Simulation summary

m-ZrO2 (-101) slab in vacuum (P21/c, 8 cation layers), after adsorption of 2 H2O per 35 Å² on each of the two surfaces; r²SCAN+rVV10 (remark: not checked against measurements; sensitive to the arrangement of H; the k-mesh can miss a band edge); E_vac − E_CBM(bulk) averaged over both faces 2.44 eV
free-standing (100) slab of polar orthorhombic (Pca21) HfO2 with 4 cation layers, bulk P ∥ c, clean slab; HSE06 on r²SCAN+rVV10 geometries (remark: not checked against measurements; the k-mesh can miss a band edge); E_vac − E_CBM(bulk) averaged over both faces 2.54 eV